DFT results

NiAu2ZrO4 (Pm) by r2SCAN+U -> ΔE_f -1.73 eV atom⁻¹